Calculated properties

Fe7Ni2 intermetallic (P-3m1), (0001) face, 7.3 Å thick film by r2SCAN => mean nearest-neighbour (NN) spacing 2.384 Å, film thickness t from the outermost nuclear positions 6.350 Å, shortest interatomic distance d_min 2.355 Å
strontium palladium phosphide (SrPd2P4), thin (100)-oriented layer, film thickness ~10 Å, plane indexed on the ordered lattice, As replacing the outermost P atoms by PBEsol => mean nearest-neighbour (NN) spacing 2.357 Å, height difference Δz between the highest and lowest atoms 10.39 Å, shortest interatomic distance between a substituted site and the remainder of the film 2.303 Å
titanium copper germanide (Ti3Cu4Ge2) (P-62m), (10-10) face, 10.6 Å thick film by r2SCAN => mean nearest-neighbour (NN) spacing 2.441 Å, film thickness t from the outermost nuclear positions 9.278 Å, shortest interatomic distance d_min 2.379 Å
CsSmS2 (R-3m), (11-20) surface, 4.2 Å film by PBEsol => mean nearest-neighbour (NN) spacing 2.832 Å, film thickness t from the outermost nuclear positions 2.716 Å, shortest interatomic distance d_min 2.632 Å
Fe2CoPd3 intermetallic (P4/mmm), (1 1 0) face, 5.6 Å thick film by r2SCAN => mean nearest-neighbour (NN) spacing 2.594 Å, film thickness t from the outermost nuclear positions 3.899 Å, shortest interatomic distance d_min 2.545 Å
CrAg8 (I4/mmm), (001) surface, 4.1 Å film by r2SCAN => mean nearest-neighbour (NN) spacing 2.852 Å, film thickness t from the outermost nuclear positions 1.998 Å, shortest interatomic distance d_min 2.850 Å
HfRhPtIn intermetallic, thin (100)-oriented layer, ~8 Å thick, outermost In replaced by Tl by PBEsol => mean nearest-neighbour (NN) spacing 2.743 Å, height difference Δz between the highest and lowest atoms 7.189 Å, shortest interatomic distance between a substituted site and the remainder of the film 2.935 Å
GeO2 (C2/m), (0 0 1) face, 10.6 Å thick film by HSE06 => mean nearest-neighbour (NN) spacing 1.852 Å, film thickness t from the outermost nuclear positions 10.85 Å, shortest interatomic distance d_min 1.798 Å
iron silicide (Fe3Si4) (C2/m), (0 1 0) face, 9.0 Å thick film by r2SCAN => mean nearest-neighbour (NN) spacing 2.330 Å, film thickness t from the outermost nuclear positions 7.494 Å, shortest interatomic distance d_min 2.309 Å
vacancy-ordered double perovskite ZrRb2Cl6 (Fm-3m), (1 1 1) face, 5.8 Å thick film by HSE06 => mean nearest-neighbour (NN) spacing 2.682 Å, film thickness t from the outermost nuclear positions 2.832 Å, shortest interatomic distance d_min 2.470 Å
Sc5NiAg4 (P4/mmm), (110) surface, 4.6 Å film by r2SCAN => mean nearest-neighbour (NN) spacing 2.684 Å, film thickness t from the outermost nuclear positions 2.438 Å, shortest interatomic distance d_min 2.442 Å
palladium nickel antimonide (Pd2NiSb6) (P-31m), (10-10) face, 17.2 Å thick film by r2SCAN => mean nearest-neighbour (NN) spacing 2.602 Å, film thickness t from the outermost nuclear positions 15.12 Å, shortest interatomic distance d_min 2.572 Å